Simulation summary

Task: estimate the GGA-PBEsol result for neutral Ru on the Mn site (site 2 of 4) in trigonal Mn8NbRu3 [No. 156] (vs. pure elements, 36 atoms/cell).
Answer: formation enthalpy 0.7 eV

Q: What does optB88-vdW give for the neutral S vacancy (6-fold site) in monoclinic CdNaS3Sb [No. 15] (vs. pure elements, 24 atoms/cell) (remark: doubtful: it includes the strain energy of another functional's geometry)?
A: The formation enthalpy is 2.3 eV.

Task: estimate the HSE result for a neutral La vacancy (6-fold site) in La5GaAl2 [I4/mcm] (32-atom cell, from the pure elements) (remark: doubtful: it includes the strain energy of another functional's geometry).
Answer: formation enthalpy 1.5 eV

Q: What does r²SCAN give for neutral Se on the S site (site 2 of 2) in triclinic ordered PbS0.5Se0.375Te0.125 [No. 2] (vs. pure elements, 32 atoms/cell)?
A: The formation enthalpy is 0.0 eV.

Q: What does r²SCAN+D3(BJ)-ATM give for a neutral Sc self-interstitial in tetragonal Ga9Hf2Sc [No. 123] (vs. pure elements, 48 atoms/cell)?
A: The formation enthalpy is 1.1 eV.

Task: estimate the PBEsol+D3(BJ) result for the neutral Ga vacancy (site 3 of 3) in monoclinic ordered Ga0.375Al0.625P0.625As0.375 [No. 8] (vs. pure elements, 32 atoms/cell) (remark: doubtful: it includes the strain energy of another functional's geometry).
Answer: formation enthalpy 3.8 eV

Task: estimate the HSE result for the neutral Ni vacancy in tetragonal LiNi2P2 [No. 139] (vs. pure elements, 25 atoms/cell) (remark: doubtful: it includes the strain energy of another functional's geometry).
Answer: formation enthalpy 1.5 eV

Task: estimate the r²SCAN+D3(BJ)-ATM result for the neutral Te vacancy (site 2 of 6) in triclinic ordered Hg0.5Zn0.5Te [No. 1] (vs. pure elements, 24 atoms/cell).
Answer: formation enthalpy 1.5 eV

Task: estimate the HSE result for a neutral As self-interstitial in monoclinic As5GaIn5Sb [No. 8] (vs. pure elements, 36 atoms/cell) (remark: doubtful: it includes the strain energy of another functional's geometry).
Answer: formation enthalpy 2.7 eV

Task: estimate the HSE result for neutral Ru on the Si site (site 3 of 3) in monoclinic Pd2PtRu3Si3 [No. 6] (vs. pure elements, 36 atoms/cell) (remark: doubtful: it includes the strain energy of another functional's geometry).
Answer: formation enthalpy 3.4 eV

Q: What does r²SCAN give for a neutral Y-on-Cu antisite in Mg11YCu [C2/m] (52-atom cell, from the pure elements) (remark: doubtful)?
A: The formation enthalpy is 1.0 eV.

Task: estimate the optB88-vdW result for neutral Ta on the In site in monoclinic In2NbS6Ta2 [No. 5] (vs. pure elements, 33 atoms/cell) (remark: doubtful: it includes the strain energy of another functional's geometry).
Answer: formation enthalpy 3.0 eV